1. SrCa2ZnN in Pmmm, O substituting for N, 1 in 6: optPBE-vdW electronic density of states near the Fermi level (within about 0.4 eV) 0.686 states/eV per atom
2. Mg5 Sn2 in C2/c: DFT (PBEsol) electronic density of states near the Fermi level (within about 0.4 eV) 0.388 states/eV per atom
3. Al9 Ba1 Mn2 in P6/mmm, Sn_Al center (2-fold site), 3.7% Sn doping: hybrid DFT (HSE06) electronic density of states near the Fermi level (within about 0.4 eV) 0.256 states/eV per atom, DOS spin polarization near E_F -38.93 %, total spin moment per cell 11.83 Bohr magnetons, maximum atom-resolved spin moment 2.817 Bohr magnetons
4. Si2Te3, neutral Si vacancy (4-fold site) in a sheet, 30-atom cell: hybrid DFT (HSE06) electronic density of states near the Fermi level (within about 0.4 eV) 0.289 states/eV per atom